Computed values

crystal  symmetry  functional  remark  result
β-TiCl3  P63/mcm  rev-vdW-DF2  has imaginary modes; open d shells are described poorly without a U  shortest Cl-Cl interatomic distance 3.371 angstrom; shortest chlorine-titanium distance 2.405 angstrom; shortest Ti-Ti interatomic distance 2.826 angstrom
titanium chloride (TiCl2)  R3m  rev-vdW-DF2  -  shortest Cl-Cl interatomic distance 3.165 angstrom; shortest chlorine-titanium distance 2.456 angstrom; shortest Ti-Ti interatomic distance 3.253 angstrom
niobium chloride (NbCl4)  C2/m  rev-vdW-DF2  -  shortest Cl-Cl interatomic distance 3.338 angstrom; shortest chlorine-niobium distance 2.314 angstrom; shortest Nb-Nb interatomic distance 3.002 angstrom